Simulation summary

Compound & Space group & Functional & Excess of the least direct gap over the band gap by DD-r2SCANH [eV] \\
\hline
alpha-quartz silicon(IV) oxide & - & DD-r²SCANH & 0.31 \\
Al2 Cu2 Se1 Te3 & C2 & DD-r²SCANH with spin-orbit coupling & 0.00 \\